Relaxed structures from a DFT study of the gas-phase ligand exchange Mo(CH2CHCH2)4 + Si2H6 → MoH(CH2CHCH2)3 + CH2CHCH2SiH2SiH3

They can include metastable forms and fragments. Learned potentials proposed many of the starting structures.

The products' complex (12 C, 26 H, 1 Mo and 2 Si atoms, singlet), relaxed in ωB97X-D3(BJ):
41
pbc="F F F"
Mo 0.644 -0.877 0.56
C 1.317 -2.956 1.279
H 1.352 -2.967 2.369
H 2.2 -3.391 0.798
C 0.09 -3.087 0.589
H 0.078 -3.558 -0.396
C -1.064 -2.38 0.979
H -1.919 -2.399 0.297
H -1.322 -2.261 2.031
C 0.365 -0.595 2.832
H 0.601 -1.532 3.34
H -0.552 -0.11 3.181
C 1.395 0.249 2.365
H 1.204 1.322 2.284
C 2.54 -0.282 1.732
H 3.235 0.425 1.272
H 2.995 -1.205 2.092
C -3.177 3.028 -2.138
H -3.538 4.043 -2.331
H -2.992 2.389 -3.009
C -2.971 2.585 -0.894
H -3.167 3.267 -0.056
C -2.416 1.242 -0.534
H -2.977 0.783 0.297
H -2.462 0.552 -1.391
C -0.026 -0.937 -1.61
H -0.894 -1.559 -1.854
H -0.058 0.049 -2.087
C 1.237 -1.591 -1.511
H 1.312 -2.674 -1.616
C 2.351 -0.885 -1.038
H 2.495 0.168 -1.289
H 3.266 -1.44 -0.819
Si -0.6 1.424 0.008
H -0.856 -0.084 0.787
H 0.919 0.755 -0.01
H -0.602 2.26 1.245
Si 0.314 2.824 -1.654
H 1.805 2.716 -1.6
H -0.092 2.429 -3.033
H -0.03 4.259 -1.465
